Simulation summary

rhombohedral Mo$_{2}$Ti$_{3}$Hf$_{2}$N$_{7}$ [No. 160] by PET-OMat-S (machine-learned potential) (remark: without LO-TO splitting) -> highest optical phonon frequency at Γ 551 1/cm
rhombohedral MgAl$_{2}$GeO$_{6}$ [No. 146] by SevenNet-l3i5 (machine-learned potential) (remark: without LO-TO splitting) -> highest optical phonon frequency at Γ 704 1/cm
TaTiWMo5 [I4mm] by PET-OMat-S (machine-learned potential) (remark: without LO-TO splitting) -> highest optical phonon frequency at Γ 284 1/cm
orthorhombic LaInCaTe$_{3}$ [No. 63] by PET-OMat-S (machine-learned potential) (remark: without LO-TO splitting) -> highest optical phonon frequency at Γ 226 1/cm
monoclinic Pb$_{2}$SnCdTe$_{4}$ [No. 12] by SevenNet-l3i5 (machine-learned potential) (remark: without LO-TO splitting) -> highest optical phonon frequency at Γ 114 1/cm
tetragonal HgAl$_{8}$ [No. 139] by PET-MAD-S 1.6 (machine-learned potential) (remark: without LO-TO splitting) -> highest optical phonon frequency at Γ 294 1/cm
orthorhombic BaMg$_{5}$Cd$_{2}$ [No. 71] by MACE-MPA-0 (machine-learned potential) (remark: without LO-TO splitting) -> highest optical phonon frequency at Γ 233 1/cm
cubic LiMgCoPb [No. 216] by MACE-MPA-0 (machine-learned potential) (remark: without LO-TO splitting) -> highest optical phonon frequency at Γ 335 1/cm
monoclinic In$_{5}$AlP$_{6}$ [No. 6] by PET-MAD-S 1.6 (machine-learned potential) (remark: without LO-TO splitting) -> highest optical phonon frequency at Γ 409 1/cm
InGa4AlAs6 [Pmm2] by GFN1-xTB (tight binding) (remark: without LO-TO splitting) -> highest optical phonon frequency at Γ 348 1/cm
ScPt5 [P6/mmm] by PET-OMat-S (machine-learned potential) (remark: without LO-TO splitting) -> highest optical phonon frequency at Γ 256 1/cm
rhombohedral Sr$_{8}$RuRhO$_{12}$ [No. 148] by MACE-MPA-0 (machine-learned potential) (remark: without LO-TO splitting) -> highest optical phonon frequency at Γ 548 1/cm
rhombohedral Ta$_{2}$Nb$_{3}$Ti$_{2}$ [No. 166] by PET-OMat-S (machine-learned potential) (remark: without LO-TO splitting) -> highest optical phonon frequency at Γ 190 1/cm
tetragonal Ba$_{5}$CuZn$_{4}$ [No. 123] by GGA-PBEsol (remark: without LO-TO splitting) -> highest optical phonon frequency at Γ 106 1/cm
orthorhombic ordered In$_{0.5}$Ga$_{0.5}$Bi [No. 25] by GGA-PBEsol (remark: without LO-TO splitting) -> highest optical phonon frequency at Γ 126 1/cm
monoclinic MnRh$_{2}$Cu$_{6}$ [No. 12] by SevenNet-0 (machine-learned potential) (remark: without LO-TO splitting) -> highest optical phonon frequency at Γ 217 1/cm
rhombohedral ordered GaO$_{3}$Br$_{0.5}$Cl$_{0.5}$ [No. 160] by MACE-MPA-0 (machine-learned potential) (remark: doubtful: it relaxed to a cell whose proportions differ from the given one's by over 8%; without LO-TO splitting) -> highest optical phonon frequency at Γ 898 1/cm
monoclinic C$_{2}$H$_{6}$Zn [No. 14], external pressure of 4 GPa by PET-OMat-S+D3(BJ) (machine-learned potential) (remark: without LO-TO splitting) -> highest optical phonon frequency at Γ 3100 1/cm
tetragonal Ba$_{2}$SrRuS$_{6}$ [No. 87] by MACE-MPA-0 (machine-learned potential) (remark: without LO-TO splitting) -> highest optical phonon frequency at Γ 287 1/cm
trigonal Nb$_{3}$TiSi$_{2}$Sn$_{2}$ [No. 156] by PET-OMAD-S (machine-learned potential) (remark: without LO-TO splitting) -> highest optical phonon frequency at Γ 436 1/cm
Zr4NiPdP2 [Pm] by PET-OMat-S (machine-learned potential) (remark: without LO-TO splitting) -> highest optical phonon frequency at Γ 333 1/cm
In5Ga2P6As [R3m] by SevenNet-l3i5 (machine-learned potential) (remark: without LO-TO splitting) -> highest optical phonon frequency at Γ 341 1/cm
tetragonal Y$_{3}$Ru$_{2}$Au [No. 123] by SG4 (remark: without LO-TO splitting) -> highest optical phonon frequency at Γ 216 1/cm
Ti3TaZn2C2 [P3m1] by GGA-PBEsol (remark: without LO-TO splitting) -> highest optical phonon frequency at Γ 688 1/cm